Calculated properties

According to transition-state theory on r²SCAN on r²SCAN+rVV10 geometries, one H2O molecule in amorphous CaMgSi2O6 (remark: not checked against measurements; a learned potential made the glass; may hold only below about 10^-7 Pa; for the intact gas, which may also react with the glass; uncertain by an order of magnitude or more; a real film may be far more permeable; in some cells the gas reacts beyond the saddle, or a lower path may be missing, or one of the path's saddles is unconfirmed, so the barrier may be too low) has a dilute-gas permeability at 25 °C (log10 of the value in mol/(m s Pa), median of 5 cells) of -26.5.

At the r²SCAN+rVV10 level, the reaction Al* + 3 F* + iPrOH(g) → Al vacancy + AlF2(OiPr)(g) + HF(g) at a top Al atom (originally bonded to 5 F) on surface site with coordination number 5 on α-AlF3(01-12) (cell area 1.92 nm²) (remark: this method missed its lab check on which materials etch) shows an energy of the overall reaction per atom removed of 6.16 eV.

At the r2SCAN level, S replacing N at an edge-type threading dislocation with an a-type Burgers vector in AlN (No. 186) (Burgers vector 1/3⟨11-20⟩, line along [0001], glide plane (1-100), core structure: 4 ring, one defect per 10.0 Å of line) shows a d_NN(S), bulk, q = +1 of 2.21 Å and a net charge on the sulfur atom from Löwdin population analysis, for the bulk defect with total charge +1 of -0.24 e.

At the HISS level, O-site F next to a H interstitial defect in ZnO (μ_tot(q = +1) = 1 μB, μ_tot(q = 0) = 0 μB) (remark: one charge is never the lowest (negative U); the pair isn't bound at some charges; such values missed their lab check) shows an E(q = +1, R_eq of q = 0) − E(q = +1, R_eq of q = +1) of 1.48 eV and an E(q = 0, R_eq of q = +1) − E(q = 0, R_eq of q = 0) of 1.61 eV.

According to PBEsol on HSE06 geometries, Si on B's site next to Si on B's site in h-BN (P63/mmc) (at the measured lattice, charge +1, spin 1/2, about C1 symmetry, nucleus: Si with 4 N at 1.65 to 1.93 Å, part of the defect, 2.81 Å from the atom with the most spin) has a spin density integrated over the atom's Voronoi cell of 0.006 electrons.

At the ωB97X-D3(BJ) level, the gas-phase abstraction SiH(N(CH3)2)3 + Br → Si(N(CH3)2)3 + HBr shows a S(products) − S(reactants) at 298 K and 1 bar of 43.9 J/(mol K) and a ΔZPE of reaction of -9.4 kJ mol⁻¹.

At the HSE06 on r²SCAN+rVV10 geometries level, a free-standing (001) film of 6 cation layers cut from polar orthorhombic (Pca21) ZrO2 (polar axis c, with 1 H2O taken up on each face per 27 Å² cell, faces named by its polarization as cut) (remark: not checked against measurements; the film left that phase as it relaxed, and what it became depends on the search; sensitive to the arrangement of H) shows a difference in vacuum energy level, positively poled face minus negatively poled face of -0.44 eV.

At the TASK on r²SCAN geometries level, C-doped BAs (F-43m, 5.7×10²⁰ cm⁻³, 1.56% of B sites substituted) (periodic charge-neutral doping, pristine r2SCAN lattice constants, SOC not included) (remark: not checked against measurements; its carriers are neither clearly free nor bound) shows a cell volume times rms matrix element of the dopant potential between conduction states separated by 0.66 Å⁻¹ and lying 0.01 eV from the band edge of 89 eV Å³.

According to r²SCAN-D4/SMD//B3LYP-D4, the aqueous reaction CH3COOH + Si(OH)3(N(SiH3)2) → Si(OH)3(OC(O)(CH3)) + SiH3(NHSiH3) (undissociated molecules at 1 mol/L in pure water, no explicit solvent) (remark: checked against only a few measurements) has a free energy of reaction ΔG_r (T = 25 °C) of -18.4 kJ mol⁻¹.

According to HSE06 on r²SCAN geometries, an O atom (bonded to 2 In and 1 Ga at 1.85 to 2.19 Å) in amorphous oxide with a metal composition of In:Ga:Zn = 1:4:1 (no defects, quench #6) (remark: such values missed their lab check; a learned potential made the glass) has a ¹⁷O QCC (C_Q) of 5.23 MHz.

At the rev-vdW-DF2 level, BH3* → BH2* + H* on acac-precovered Mo(321) (1.8 acac/nm²) (1.67 nm² cell, acac: acetylacetonate) (remark: this method missed its lab check on clean surfaces' barriers; the layer has a lower arrangement that the search missed) shows an intrinsic activation energy of the surface step, from the adsorbed reactant of 0.04 eV and a transition-state energy relative to the separately adsorbed products of 0.75 eV.

According to r²SCAN+rVV10, perovskite CaTiO3 with 1 Sc substituting for Ti and 1 H interstitial per 8 formula units (lowest-energy config. found, stress σ = 0, s.g. P1) (remark: not checked against measurements) has an ECN of Ti of 5.7, a maximum Ti displacement from the ideal position of 0.16 Å, an average bond length d_av of Sc of 2.078 Å, a d_min of Sc bonds of 2.062 Å, an ECN of Sc of 6 and a maximum Sc displacement from the ideal position of 0.04 Å.